Computed values

1. InAlSb2 in P-4m2: an optimally tuned hybrid with spin-orbit coupling calculated electronic band gap 1.1 eV
2. rhombohedral N4Ti3Zr in R-3m: r2SCAN meta-GGA formation energy -1.9 eV/atom